Computed values

| Formula | Symmetry | Method | Result |
|---|---|---|---|
| BaRhN | P4<sub>2</sub>/mmc, no. 131 | r2SCAN | mean Bader atomic volume of barium 24.5 Å³; mean Bader atomic volume of rhodium 24.4 Å³; mean Bader atomic volume of nitrogen 12.9 Å³ |
| ScIn<sub>2</sub>F<sub>6</sub> | P-1, no. 2 | r2SCAN | real part of the dielectric function at 633 nm 0.88; ε″(633 nm) 0.11 |